unmodified copper (100), ordered monolayer of the phosphonic acid C18H39O3P (R-PO(OH)2 → RPO3* + H2, R = octadecyl), molecular coverage 5.26 nm⁻², 2 per periodic cell | rev-vdW-DF2 (remark: this kind of calculation missed its lab check; such tilts were far too large) | mean tilt of the tails from the surface normal 28.5 degrees